DFT results

SiO2(101) (α-cristobalite, 4.9 single silanols/nm²), band of the O-H stretch of weakly hydrogen-bonded OH bonded to Si (one mode per cell) at the reacting site before the step O-HfCl3* + NH3 → O-HfCl2(NH2)* + HCl (earlier: HfCl4 binds at O-H and loses Cl as HCl), 1.6 nm² per periodic cell
functional: DFT-PBEsol
remark: not checked against measurements
absolute IR intensity A per cell (E-field perpendicular to the surface): 1.2 km/mol

amorphous HfO2 with 6.7 F per nm², surface F atom (bonded to Hf; 1.7 Å below the adsorbate-free surface's top heavy atom) beside intact adsorbed PH3, coverage 0.84 per nm²
functional: r²SCAN ΔSCF on r²SCAN+rVV10 geometries
remark: its lab check passed, but had no case like this; one small patch, and a learned potential made the glass; the surface is metastable, as it has a lower form; a bond of the surface opens
F 1s BE (vs. E_vac of the adsorbate-free surface, one-point calibration to experiment): 690.37 eV